Computed values

a-MoO₃ surface (4.1 OH nm⁻²) representing the native oxide of molybdenum, reaction O-H* + Ru(tmm)(CO)3 → O-Ru(CO)3(tmm·H)* (Ru(tmm)(CO)3 = tricarbonyl(trimethylenemethane)ruthenium), 1.46 nm² cell by r2SCAN+rVV10 (remark: one patch of a glass that a learned potential made) => H–C separation at the saddle point for the bond that forms 1.38 Å, Ru–O separation at the saddle point for the bond that forms 3.14 Å, O–H separation at the saddle point for the bond that breaks 1.34 Å, lower bound on the magnitude of the imaginary vibrational frequency at the transition state 1110 cm^-1, ZPE(TS) − ZPE(separated reactants) -0.10 eV
an isolated pair of neutral Cu and Pb atoms, lowest electronic state found by scalar-relativistic r2SCAN => highest occupied molecular orbital energy at a separation of 1.4 Å -5.11 eV, highest occupied molecular orbital energy at a separation of 1.5 Å -4.89 eV, highest occupied molecular orbital energy at a separation of 1.6 Å -4.58 eV, highest occupied molecular orbital energy at a separation of 1.8 Å -4.32 eV, highest occupied molecular orbital energy at a separation of 2 Å -4.17 eV, highest occupied molecular orbital energy at a separation of 2.2 Å -4.08 eV
amorphous HfO₂ with 6.7 F/nm², ligand transfer F* + HCl → Cl* + HF, which hands Cl to a top Hf atom (originally bonded to 5 F and 1 O), 1.19 nm² cell by transition-state theory on r2SCAN+rVV10 (remark: this method missed its lab check on barriers; a lower path may exist; a more strongly bound state lies off this path; one patch of a glass that a learned potential made; the barrier may be largely the molecule's release from another site; the products lie above the transition state; the surface is metastable, as it has a lower form) => log10 of the rate coefficient in s⁻¹ for crossing the activation barrier from the adsorbed state, 150 °C 5.4, log10 of the rate coefficient in s⁻¹ for crossing the activation barrier from the adsorbed state, 250 °C 6.9, log10 of the rate coefficient in s⁻¹ for crossing the activation barrier from the adsorbed state, 350 °C 7.9
O vacancy holding two H in amorphous In-Ga-Zn oxide (In:Ga:Zn = 1:2:1), Fermi level at the conduction band minimum, against ½O2 and ½H2 by HSE06 (relaxed in HSE06) (remark: a learned potential made the glass; not checked against measurements) => standard deviation of the formation energy over sites, charge state +2 0.32 eV, standard deviation of the formation energy over sites, charge state 0 0.31 eV
heavily doped SiGe (F-43m) with 1.56% substitution of Si by In ([In] = 3.7×10²⁰ cm⁻³), ordered alloy, periodic array of neutral dopants, at the undoped r2SCAN lattice, no spin-orbit coupling by r2SCAN (remark: not checked against measurements) => energy of the L valley above the CBM (undoped) 0.421 eV, change in L-valley energy upon doping, measured from the conduction band edge -0.003 eV
the gas-phase dissociative electron attachment e⁻ + RuMeF → RuF + CH3⁻ by B2GP-PLYP-D3(BJ)//ωB97X-D3(BJ) (remark: not checked against measurements) => thermochemical reaction threshold ΔE(0 K) 2.52 eV
otherwise bare Ge(001)-(2×1), reaction Cl* + H* → HCl(g) (recombinative desorption) at neighbouring atoms of two dimers in one row (Ge-Cl and Si-H), 2.56 nm² cell by r2SCAN+rVV10 => zero-point correction to ΔE_rxn, to the separated products -0.07 eV
magnesium monoxide (Fm-3m, #225), PKA on the O sublattice, bonded to 6 Mg, 184-atom cell at 0 K, kicked about 3° off [110], 44° from pointing at a bonded neighbour, on a line that passes 0.2 Å from the O atom 3.0 Å ahead, one trajectory after a recoil of 20.6 eV by r2SCAN molecular dynamics => PKA displacement magnitude Δr(t = 2.87 fs) 0.45 Å, PKA displacement magnitude Δr(t = 3.61 fs) 0.56 Å, PKA displacement magnitude Δr(t = 5.95 fs) 0.89 Å, PKA displacement magnitude Δr(t = 8.65 fs) 1.22 Å, PKA displacement magnitude Δr(t = 13.38 fs) 1.65 Å, PKA displacement magnitude Δr(t = 18.23 fs) 1.97 Å
aqueous-phase acidic hydrolysis of the silicon–nitrogen bond by H₃O⁺ in silicon nitride modeled as the Si(OH)₃-N(SiH₃)₂ cluster, 3 further explicit waters, etchant at 1 mol/L, associative path by ωB97M-V/C-PCM//B3LYP-D4 (remark: this method missed its lab check; the change with temperature is unreliable; ωB97M-V's Si-N barriers are far below those from measured etch rates) => log10 of the reaction rate per bond in 1/s from the Eyring equation at 80 °C with 1 M etchant 2.9, log10 of the reaction rate per bond in 1/s from the Eyring equation at 160 °C with 1 M etchant 2.8
Sn-on-In substitutional defect near the amorphous Al₂O₃/amorphous In₃GaZn₂O₈ heterointerface, 0.0 Å into the amorphous Al2O3 from interface 1 by HISS (remark: one site in one model; shallow levels aren't counted) => equilibrium charge state over the entire bandgap of amorphous In₃GaZn₂O₈ 1 e
zirconium monosilicide (Cmcm, #63), O substituting for Si in an off-center position by RPBE + defect scattering theory (remark: not checked against measurements) => orientationally averaged specific residual resistivity (dilute limit) 30.4 μΩ cm per at.%
MoO₂F₂ on Mo(321) by detailed balance with unit sticking on rev-vdW-DF2 (remark: this method missed its lab check on binding energies; some starts fell apart, so it may be short-lived) => log10 k_des (s⁻¹) at 200 °C -36.3, log10 k_des (s⁻¹) at 300 °C -26.8, log10 k_des (s⁻¹) at 400 °C -20.1
the gas-phase dissociative electron attachment e⁻ + Si(CF3)Cl → Si(CF3)⁻ + Cl by B2GP-PLYP-D3(BJ)//ωB97X-D3(BJ) (remark: not checked against measurements) => thermochemical reaction threshold ΔE(0 K) 2.60 eV
alpha-quartz silicon(IV) oxide (P3₂21, #154), oxygen–silicon divacancy (v_O–v_Si), net spin 0 μB at charge +2 and 1 μB at charge +1, in a metastable form at charge +1 by HSE06 (remark: one charge is never the lowest (negative U); an unsure charge correction) => (+/2+) double donor level above the valence band 3.54 eV, (+/2+) double donor level below the conduction band 4.28 eV
diamond-cubic germanium (Fd-3m, #227), complex of C on a lattice site and Sb on a lattice site (C_Ge–Sb_Ge), at the measured lattice, charge +1, atom: Ge with 1 C at 2.10 Å and 3 Ge at 2.49 to 2.50 Å, 2.1 Å from the defect by HSE06 ΔSCF on r2SCAN geometries (remark: such values missed their lab check; one k-point can split like atoms by about 0.3 eV) => Ge 2p XPS chemical shift relative to the defect-free host 0.58 eV
amorphous In-Zn-O with In:Zn = 1:1, Zn atom (bonded to 5 O at 1.93 to 2.13 Å), defect-free, quenched sample 3 by r2SCAN with semicore states (remark: such values missed their lab check; a learned potential made the glass) => QCC C_Q for Zn-67 9.0 MHz
dissociative electron ionisation of isolated Si(CF₃)Cl₃ (products: SiCl₃, CF₃⁺, 2 e⁻) by PBE0-D3(BJ)//ωB97X-D3(BJ) (remark: not checked against measurements) => thermochemical reaction threshold ΔE(0 K) 12.45 eV
gaseous CoO2, name: cobalt dioxide by ωB97M-V//ωB97X-D3(BJ) (remark: not checked against measurements; unsure, as CCSD(T) disagrees; a ground state's spin is unsure; spin-contaminated; lacks the spin-orbit correction) => ionization energy (adiabatic, cation rearranged) 8.90 eV
vitreous Si₂N₂O, reaction Si-O + H2O → Si-OH + H-O of one molecule with one Si-O bond, at one 1.63 Å bond picked for a low transition state, with the attacked Si bonded to 3 O and 1 N, and the leaving O to 2 Si at an angle of 122° to the bond by rev-vdW-DF2 on r2SCAN+rVV10 geometries (remark: the same calculation in r2SCAN+rVV10 missed its lab check on reaction energies; a learned potential made the glass; the attacked bond doesn't fully break) => overall reaction energy from the free gas molecule and guest-free glass to the product (negative if downhill) -0.45 eV
amorphous oxide with a metal composition of In:Ga:Zn = 4:2:3, In atom (neighbours O at 2.03, 2.08, 2.13, 2.18 and 2.30 Å; nearest metal Ga at 2.95 Å; 4.71 Å from the defect) at an O vacancy (charge +1; the missing O was bonded to 1 In, 1 Ga and 1 Zn; nearest metals Ga at 1.7 Å, In at 2.0 Å, Zn at 2.3 Å, In at 3.2 Å and Zn at 3.4 Å) by r2SCAN (remark: not checked against measurements; a learned potential made the glass; this method's Ga and In couplings were 30 to 70% too small in two measured radicals; the isotropic part lacks core polarization; this form is never the stable one in HSE06) => ¹¹⁵In Fermi contact hyperfine coupling 31.6 MHz, smallest-magnitude principal value of the ¹¹⁵In hyperfine tensor 28.4 MHz, principal ¹¹⁵In hyperfine coupling constant of intermediate magnitude 28.9 MHz, strongest principal hyperfine coupling to the indium-115 nucleus 37.5 MHz
molybdenum mononitride (Pnma, #62), interstitial Ru atom (Ruᵢ) by r2SCAN => partial charge on ruthenium from Bader analysis 0.33 e, local magnetic moment on Ru 0.0 Bohr magnetons, relaxation volume ΔV_rel 20.2 Å³, minimum Ru-N distance 1.90 Å, minimum Ru-Mo distance 2.44 Å
bare Ir(111), C atom (in CH3In; bonded to 3 H and In) of reacted InMe3 (split into CH3In (on Ir) and 2 × CH3 (on Ir)), coverage 0.98 per nm² by r2SCAN ΔSCF on r2SCAN+rVV10 geometries (remark: not checked against measurements; other products may be lower; a charge-transfer final state, so the main line may lie higher) => shift in carbon 1s binding energy from that of carbon bonded to 3 H and In in trimethylindium vapour, on adding the work function of the surface without the adsorbate -0.16 eV, final-state (screening) part of the C 1s shift (relative to C bonded to 3 H and In in gaseous InMe3, after adding the adsorbate-free surface's work function) -2.02 eV
the aqueous equilibrium [Ge(OH)5]⁻ + H3PO4 ⇌ [Ge(HPO4)(OH)3]⁻ + 2 H2O, ligand, in any protonation state: phosphate by DLPNO-CCSD(T)/CBS//B3LYP-D4 plus ωB97M-V/SMD solvation with no outer waters (remark: not checked against measurements, and ωB97M-V/SMD's mean absolute error on binding constants is 8.1 log units) => log_10 K (25 °C) 13.4
gaseous CoH2, name: cobalt dihydride by r2SCAN-D4//ωB97X-D3(BJ) (remark: not checked against measurements; lacks the spin-orbit correction) => vertical ionization energy 9.84 eV
amorphous oxide with a metal composition of In:Ga:Zn = 2:1:1, O atom (bonded to 3 In and 1 Ga; 2.76 Å from the defect) at interstitial H (charge +1; as a hydroxyl; nearest metals Zn at 2.3 Å, In at 2.6 Å, In at 2.7 Å, In at 2.9 Å and In at 2.9 Å) by HSE06 on r2SCAN geometries (remark: such values missed their lab check; a learned potential made the glass) => ¹⁷O quadrupole coupling constant (C_Q) -2.45 MHz
amorphous In-Ga-Zn oxide (In:Ga:Zn = 10:1:1), O atom (bonded to 2 In and 1 Ga; 3.21 Å from the defect) at interstitial H (charge +1; as a hydroxyl; nearest metals In at 2.6 Å, In at 2.7 Å, In at 2.8 Å, Ga at 3.0 Å and In at 3.2 Å) by r2SCAN (remark: such values missed their lab check; a learned potential made the glass) => ¹⁷O quadrupole coupling constant (C_Q) 4.97 MHz, EFG asymmetry parameter η 0.28
ion-pair production in the gas phase (e + IrCl(CO)₂ → Ir(CO)₂⁺ + Cl⁻ + e) by ωB97M-V//ωB97X-D3(BJ) (remark: not checked against measurements; a ground state's spin is unsure) => thermochemical reaction threshold ΔE(0 K) 8.68 eV
hexagonal La2O3 (P-3m1), Cu on La's site, in its lowest form at each charge by HSE06 (remark: not checked against measurements) => relaxation volume in charge state -1 with the Fermi level at the valence band maximum -3.0 Å³, relaxation volume (charge state -1, electron reservoir at the CBM) -3.8 Å³
one Co atom on free-standing pristine monolayer 1T-TiS2 by RPBE on r2SCAN+rVV10 geometries (remark: not checked against measurements) => activation energy for penetration of the sheet from the site where it lands 1.83 eV
amorphous Al2O3 between W(110) electrodes, O atom (bonded to 2 Al at 1.81 Å and 1 W at 2.12 Å; 2.1 Å into the amorphous Al2O3 from the electrode's outer plane) in a stack by PBEsol ΔSCF on r2SCAN geometries (remark: atoms' shifts narrowly missed their lab check; one small model of the interface; the stack has a lower, rebuilt form; the oxide's binding energies are probably too high) => BE(O 1s) from the Fermi level after calibration against a single measured line 530.64 eV
fragmentation of adsorbed SiH₂N(CH₃)₂ into N(CH₃)₂ and SiH₂ adspecies on Si-terminated t-MoSi₂(112) by rev-vdW-DF2 (remark: not checked against measurements) => ΔE of reaction with adsorbates at infinite separation 0.13 eV
Y–Ga co-doped polar o-phase ZrO₂ (Pca2_1) with Y on 6.25% and Ga on 6.25% of cation sites, compensated by vacancies on 3.12% of O sites, stress-free, one quasi-random Zr28Y2Ga2O62 cell, lowest unconstrained path found for polarization reversal in 32 formula units by r2SCAN (remark: not checked against measurements) => ΔE_sw (switching barrier) 61.6 meV per formula unit